{"formula": "NdLiS2", "sg": "Pm, no. 6", "xc": "HSE06", "remark": "4f levels left out", "theoretical smallest direct band-gap energy Eg,dir [eV]": 0.92}
{"formula": "WPb3O6", "sg": "P1, no. 1", "xc": "r²SCAN", "theoretical smallest direct band-gap energy Eg,dir [eV]": 2.81}